DFT results

Calculations on an In atom (neighbours O at 2.07, 2.14, 2.32 and 2.52 Å; H at 1.69 Å; nearest metal Zn at 3.17 Å; 1.69 Å from the defect) at an O vacancy holding two H (charge 0; as two H on metals; the missing O was bonded to 2 In and 2 Zn; nearest metals In at 2.0 Å, Zn at 2.2 Å, In at 2.3 Å, Zn at 2.5 Å and Zn at 3.5 Å) in low-density non-crystalline InGaZnO4 (mass density 5.53 g/cm³) with r²SCAN (remark: such values missed their lab check, which had only other elements; a learned potential made the glass) yield a ¹¹⁵In C_Q of -612 MHz and a quadrupole asymmetry parameter η of 0.50.